Relaxed structures from a DFT study of these cases:
- the reaction Hf(tfac)2* + Cl* + Htfac(g) → Hf(tfac)3* + HCl(g) (tfac = trifluoroacetylacetonate) at a top Hf atom (originally bonded to 4 O and 3 Cl) on chlorinated monoclinic HfO2(-111), with 9.2 Cl per nm²
- the reaction Hf(tfac)3* + Cl* → Hf vacancy + HfCl(tfac)3(g) (tfac = trifluoroacetylacetonate) at a top Hf atom (originally bonded to 4 O and 3 Cl) on chlorinated monoclinic HfO2(-111), with 9.2 Cl per nm²
- the reaction Hf* + 4 Cl* → Hf vacancy + HfCl4(g) at a top Hf atom (originally bonded to 4 O and 3 Cl) on chlorinated monoclinic HfO2(-111), with 9.2 Cl per nm²
- the reaction Hf* + 4 Cl* + 3 Htfac(g) → Hf vacancy + HfCl(tfac)3(g) + 3 HCl(g) (tfac = trifluoroacetylacetonate) at a top Hf atom (originally bonded to 4 O and 3 Cl) on chlorinated monoclinic HfO2(-111), with 9.2 Cl per nm²
- a top Hf atom (originally bonded to 4 O and 3 Cl) carrying 2 tfac (the surface has 2 Cl fewer; tfac = trifluoroacetylacetonate) on chlorinated monoclinic HfO2(-111), with 9.2 Cl per nm²
- a top Hf atom (originally bonded to 4 O and 3 Cl) carrying 3 tfac (the surface has 3 Cl fewer; tfac = trifluoroacetylacetonate) on chlorinated monoclinic HfO2(-111), with 9.2 Cl per nm²

They can include metastable forms and reference structures, such as a clean host or a free molecule. Learned potentials proposed many of the starting structures, and made any amorphous part.

A slab (C15Cl21F9H12Hf36O66), relaxed in r2SCAN+rVV10 with the first 42 atoms held:
159
Lattice="11.8704 0 0 -4.9449 11.0328 0 0 0 30" pbc="T T F"
Cl 4.511 2.11 6
Cl -1.092 5.788 6.001
Cl 5.171 9.465 6
Cl -0.351 2.509 6.469
Cl 5.913 6.187 6.468
Cl 0.31 9.863 6.469
Cl 7.944 3.608 6.684
Cl 2.34 7.286 6.684
Cl -3.265 10.963 6.684
Cl 7.888 0.628 6.99
Cl 2.283 4.305 6.99
Cl -3.322 7.982 6.99
O 10.39 0.469 8.192
Hf 9.594 2.335 8.177
O 4.785 4.146 8.191
Hf 3.989 6.012 8.177
O -0.821 7.824 8.192
Hf -1.616 9.69 8.177
Hf 3.752 2.41 8.281
Hf -1.853 6.087 8.281
Hf 4.413 9.765 8.281
O 4.139 0.48 8.472
O -1.466 4.158 8.473
O 4.799 7.835 8.473
Hf 6.124 0.074 8.667
Hf 0.519 3.752 8.666
Hf 6.784 7.429 8.666
O 1.78 2.051 8.759
O 8.045 5.729 8.76
O 2.44 9.406 8.759
Hf 0.452 0.42 8.874
Hf 6.717 4.098 8.874
Hf 1.112 7.775 8.874
O 5.896 2.092 9.122
O 0.29 5.77 9.121
O 6.556 9.447 9.121
O -0.585 2.196 9.509
O 5.681 5.873 9.509
O 0.076 9.551 9.509
O 8.383 2.891 9.671
O 2.777 6.569 9.671
O -2.828 10.246 9.671
O 3.766 2.923 10.356
O -1.881 6.594 10.423
O 4.451 10.282 10.388
O 6.621 0.192 10.729
O 0.993 3.855 10.727
O 7.29 7.544 10.767
O 0.236 0.271 10.996
O 6.498 3.989 10.965
O 0.881 7.651 10.997
Hf 5.466 2.006 11.229
Hf -0.201 5.712 11.284
Hf 6.115 9.371 11.28
O 4.852 7.762 11.411
O 4.208 0.408 11.486
O -1.419 4.082 11.514
Hf -0.271 2.289 11.609
Hf 5.974 5.979 11.57
Hf 8.507 3.478 11.713
Hf 2.913 7.198 11.713
Hf 0.398 9.653 11.653
Hf -2.672 10.811 11.693
O 4.061 5.372 11.848
O -1.547 9.039 11.83
Hf 8.388 0.099 11.941
O 9.672 1.694 11.854
Hf 2.784 3.771 11.906
Hf -2.779 7.423 12.057
O 1.782 1.817 12.282
O 2.461 9.215 12.262
O 7.943 5.506 12.412
O 7.218 1.972 12.451
O 1.583 5.577 12.452
O -3.952 9.261 12.587
O 4.51 2.87 12.796
O -1.109 6.538 12.93
O 5.167 10.177 12.891
O -0.152 2.744 13.62
O 0.501 10.063 13.649
O 3.042 7.252 13.752
O -2.306 10.984 13.81
O 8.847 3.545 13.851
O 8.025 0.087 14.016
O 2.522 3.73 14.022
Cl 5.791 6.741 14.002
O -3.212 7.322 14.256
Hf 1.534 1.683 14.407
Hf 1.91 5.715 14.516
Hf 2.247 9.037 14.467
O 0.255 0.11 14.581
Hf 7.845 5.35 14.553
Hf 7.618 1.993 14.7
Hf 4.534 3.169 14.741
O 6.453 3.87 14.652
Hf -3.429 9.378 14.699
Hf 5.105 10.663 14.842
O 5.661 1.441 14.89
O 0.098 5.067 14.984
O 0.925 7.481 14.996
O -1.464 8.931 14.982
Hf -1.276 3.489 15.095
Hf -1.07 6.913 15.1
Hf -0.639 10.894 15.146
O 9.698 1.577 15.263
O 3.299 1.734 15.454
O -2.298 5.206 15.533
O 3.846 9.3 15.545
Cl 3.679 5.143 16.25
Cl 6.548 8.963 16.263
Cl 0.468 2.552 16.656
Cl 1.086 10.044 16.702
Cl -2.561 10.536 16.933
Cl 7.12 5.883 17.033
Cl 7.657 2.46 17.091
Cl -1.016 7.095 17.505
H 3.552 2.404 17.857
H 3.065 8.187 17.883
H 1.878 7.048 18.536
H 6.795 10.442 18.689
C 2.649 7.781 18.806
C 3.721 2.274 18.928
O 4.648 6.555 18.931
O 5.197 4.111 18.976
H 3.686 1.214 19.171
C 5.006 2.91 19.338
H 2.897 2.79 19.43
H 2.155 8.561 19.384
Hf 6.551 5.723 19.473
C 3.726 7.107 19.58
O 6.638 7.879 19.574
C 6.989 10.2 19.738
C 7.486 8.796 19.815
F 9.35 1.888 20.144
C 5.952 2.181 20.081
O 8.539 6.173 20.054
H -4.165 10.916 20.134
O 7.508 3.96 20.162
C -3.052 8.519 20.157
H 5.769 1.146 20.32
C -2.637 7.211 20.276
H 6.04 10.282 20.269
C 7.168 2.755 20.372
F -0.72 5.795 20.38
H -2.364 9.324 20.36
F -0.38 7.92 20.645
C -1.249 6.915 20.861
C 8.296 1.911 20.973
C 3.678 7.079 21.005
F 7.922 0.639 21.19
O 5.688 5.845 21.327
H 2.843 7.544 21.506
C 4.63 6.445 21.754
F 8.701 2.425 22.138
F -1.369 6.772 22.196
C 4.502 6.378 23.273
F 4.418 5.099 23.669
F 3.421 7.022 23.727
F 5.582 6.918 23.854

A slab (C15Cl21F9H12Hf36O66), relaxed in r2SCAN+rVV10 with the first 42 atoms held:
159
Lattice="11.8704 0 0 -4.9449 11.0328 0 0 0 30" pbc="T T F"
Cl 4.511 2.11 6
Cl -1.092 5.788 6.001
Cl 5.171 9.465 6
Cl -0.351 2.509 6.469
Cl 5.913 6.187 6.468
Cl 0.31 9.863 6.469
Cl 7.944 3.608 6.684
Cl 2.34 7.286 6.684
Cl -3.265 10.963 6.684
Cl 7.888 0.628 6.99
Cl 2.283 4.305 6.99
Cl -3.322 7.982 6.99
O 10.39 0.469 8.192
Hf 9.594 2.335 8.177
O 4.785 4.146 8.191
Hf 3.989 6.012 8.177
O -0.821 7.824 8.192
Hf -1.616 9.69 8.177
Hf 3.752 2.41 8.281
Hf -1.853 6.087 8.281
Hf 4.413 9.765 8.281
O 4.139 0.48 8.472
O -1.466 4.158 8.473
O 4.799 7.835 8.473
Hf 6.124 0.074 8.667
Hf 0.519 3.752 8.666
Hf 6.784 7.429 8.666
O 1.78 2.051 8.759
O 8.045 5.729 8.76
O 2.44 9.406 8.759
Hf 0.452 0.42 8.874
Hf 6.717 4.098 8.874
Hf 1.112 7.775 8.874
O 5.896 2.092 9.122
O 0.29 5.77 9.121
O 6.556 9.447 9.121
O -0.585 2.196 9.509
O 5.681 5.873 9.509
O 0.076 9.551 9.509
O 8.383 2.891 9.671
O 2.777 6.569 9.671
O -2.828 10.246 9.671
O 3.771 2.907 10.355
O -1.879 6.584 10.412
O 4.448 10.286 10.408
O 6.632 0.185 10.731
O 0.989 3.868 10.73
O 7.284 7.547 10.762
O 0.226 0.279 10.997
O 6.499 3.968 10.972
O 0.886 7.648 10.99
Hf 5.477 2.002 11.228
Hf -0.2 5.712 11.273
Hf 6.113 9.377 11.293
O 4.853 7.768 11.412
O 4.219 0.41 11.501
O -1.423 4.085 11.533
Hf -0.277 2.304 11.648
Hf 5.984 5.967 11.555
Hf 0.39 9.646 11.638
Hf 2.921 7.187 11.699
Hf -2.676 10.83 11.668
Hf 8.514 3.477 11.756
O 4.05 5.377 11.811
O -1.558 9.046 11.809
O 9.674 1.68 11.878
Hf 2.789 3.768 11.898
Hf 8.403 0.073 11.966
Hf -2.793 7.42 12.038
O 1.787 1.831 12.256
O 2.458 9.201 12.267
O 7.933 5.501 12.391
O 7.235 1.922 12.483
O 1.583 5.583 12.464
O -3.96 9.288 12.547
O 4.541 2.916 12.778
O -1.086 6.577 12.903
O 5.167 10.155 12.953
O 0.512 10.003 13.642
O -0.149 2.733 13.664
O 3.051 7.265 13.761
O -2.341 10.994 13.779
O 8.818 3.527 13.893
O 2.535 3.727 14.014
Cl 5.73 6.654 13.962
O 3.102 11.01 14.102
O -3.262 7.366 14.178
Hf 1.515 1.695 14.4
Hf 2.204 9.003 14.437
Hf 1.925 5.694 14.513
O 0.209 0.089 14.612
Hf 7.79 5.357 14.608
Hf -3.428 9.384 14.63
O 5.644 1.369 14.745
Hf 7.617 1.952 14.668
Hf 4.551 3.125 14.736
O 6.486 3.765 14.779
O -1.476 8.96 14.89
Hf 5.116 10.705 14.919
Hf -1.076 6.96 15.024
O 0.92 7.498 14.969
O 0.145 5.1 15.091
Hf -0.665 10.898 15.107
O 9.699 1.586 15.222
Hf -1.281 3.549 15.249
O -2.254 5.325 15.307
O 3.32 1.707 15.427
O 3.81 9.15 15.742
Cl 6.509 8.788 16.122
Cl 3.757 5.134 16.195
Cl 0.724 2.522 16.593
O 7.44 1.682 16.711
Cl 0.98 10.044 16.728
Cl 7.127 5.808 16.907
Cl -2.645 10.507 16.876
H 0.899 5.466 17.313
Cl -1.328 7.298 17.433
O 2.45 7.572 17.526
O 4.594 10.851 17.514
F 5.357 2.909 17.578
Cl 9.929 3.683 17.603
Hf 4.227 8.718 17.706
C 7.407 1.766 17.965
C 1.212 5.703 18.326
C 9.528 0.648 18.51
C 6.22 2.544 18.549
C 1.728 7.084 18.453
H 2.05 5.041 18.576
H -0.238 0.555 18.757
O 4.437 6.891 18.793
C 8.369 1.35 18.857
O 6.011 8.949 18.862
H 0.385 5.51 19.003
H -3.109 8.471 19.021
F 6.633 3.645 19.182
C 10.748 0.793 19.345
O 3.185 9.43 19.317
F 5.537 1.796 19.425
C 6.771 8.26 19.613
H 10.813 1.803 19.746
F 4.067 4.374 19.712
C 1.5 7.794 19.662
C 5.164 6.488 19.759
H 8.32 1.765 19.856
C -3.735 8.779 19.871
H -3.725 9.868 19.894
C 2.225 8.899 19.996
H 10.689 0.084 20.177
C 6.343 7.043 20.182
H 0.765 7.414 20.353
C 4.541 5.321 20.528
H -3.301 8.359 20.776
H 6.941 6.551 20.932
F 1.671 10.891 21.131
F 3.49 5.796 21.235
C 1.996 9.607 21.326
F 5.383 4.755 21.395
F 1.027 9.04 22.051
F 3.127 9.58 22.054

A molecule (C15ClF9H12HfO6), relaxed in r2SCAN+rVV10:
44
C15ClF9H12HfO6
Hf -0.369 -0.441 0.285
Cl -2.372 -1.766 0.243
O -0.629 0.811 1.985
C -0.766 0.597 3.228
C -1.146 1.859 4.008
F -0.195 2.792 3.872
F -1.306 1.623 5.319
F -2.293 2.368 3.541
C -0.598 -0.6 3.89
C -0.145 -1.732 3.187
C 0.07 -3.031 3.89
O 0.104 -1.711 1.947
H -0.765 -0.654 4.953
H -0.682 -3.739 3.531
H -0.01 -2.941 4.97
H 1.043 -3.438 3.614
O 1.147 1.036 -0.082
C 2.165 0.981 -0.837
C 2.768 2.359 -1.128
F 1.867 3.126 -1.761
F 3.103 2.974 0.013
F 3.863 2.294 -1.899
C 2.744 -0.149 -1.38
C 2.272 -1.436 -1.058
C 2.931 -2.646 -1.628
O 1.289 -1.636 -0.283
H 3.609 -0.047 -2.015
H 2.293 -3.02 -2.435
H 2.985 -3.428 -0.872
H 3.917 -2.432 -2.033
O -0.394 -0.618 -1.87
C -1.124 -0.106 -2.771
C -0.857 -0.706 -4.153
F 0.427 -0.507 -4.5
F -1.627 -0.175 -5.112
F -1.072 -2.029 -4.139
C -2.058 0.897 -2.625
C -2.257 1.513 -1.374
C -3.237 2.63 -1.228
O -1.635 1.174 -0.328
H -2.612 1.238 -3.484
H -3.654 2.948 -2.18
H -2.752 3.47 -0.729
H -4.044 2.297 -0.571

A molecule (C15ClF9H12HfO6), relaxed in r2SCAN+rVV10:
44
C15ClF9H12HfO6
Hf 0.013 -0.149 0.565
Cl 0.855 0.264 2.777
O -2.057 0.272 0.788
C -2.978 -0.215 1.511
C -4.266 0.614 1.471
F -4.025 1.873 1.847
F -4.755 0.641 0.222
F -5.221 0.118 2.273
C -2.923 -1.369 2.263
C -1.785 -2.194 2.201
C -1.721 -3.469 2.972
O -0.773 -1.908 1.496
H -3.775 -1.666 2.853
H -0.973 -3.349 3.761
H -1.368 -4.27 2.322
H -2.675 -3.735 3.42
O -0.206 1.985 0.425
C 0.63 2.931 0.391
C -0.023 4.309 0.544
F -0.839 4.547 -0.496
F -0.754 4.364 1.661
F 0.877 5.304 0.59
C 1.997 2.838 0.209
C 2.601 1.598 -0.051
C 4.071 1.504 -0.296
O 1.955 0.507 -0.099
H 2.597 3.734 0.216
H 4.521 0.955 0.535
H 4.252 0.915 -1.196
H 4.545 2.478 -0.382
O 0.985 -1.836 -0.312
C 1.398 -2.018 -1.493
C 2.446 -3.13 -1.596
F 3.537 -2.794 -0.892
F 1.968 -4.276 -1.095
F 2.831 -3.363 -2.86
C 0.99 -1.352 -2.634
C -0.032 -0.387 -2.583
C -0.574 0.215 -3.838
O -0.558 0.004 -1.497
H 1.402 -1.64 -3.588
H -1.648 0.027 -3.885
H -0.092 -0.174 -4.731
H -0.45 1.299 -3.792
